formula	space group	method	bulk modulus [GPa]
LaNiCu2	Pmma, #51	r2SCAN+rVV10	85
Fe2GaVO6	Pna21	r2SCAN+U	191
CrCo3P2	P2_1/m, #11	r2SCAN	208
Zn2Fe2Tc2O9	P-3c1, #165	r2SCAN	206